DFT results

Within HSE06 ΔSCF on r2SCAN geometries, the (Y_Hf–V_O) defect complex in monoclinic hafnium oxide (P21/c) (charge +1, on the O site with 3 Hf at 2.04 to 2.14 Å, atom: Y with 6 O at 2.15 to 2.30 Å, part of the defect) (remark: such values missed their lab check, which had only other elements) is found to have an Y 3d XPS chemical shift vs. Y on the Hf site (q = -1) of 0.96 eV. Al on Hf's site next to Y on Hf's site in HfZrO4 (Pc) (polar orthorhombic phase, Hf and Zr in alternate (001) planes, charge -2, atom: Y with 7 O at 2.16 to 2.45 Å, part of the defect) was studied in HSE06 ΔSCF on r2SCAN geometries (remark: such values missed their lab check, which had only other elements), where its Y 3d XPS chemical shift vs. Y on the Hf site (q = -1) equals -0.04 eV.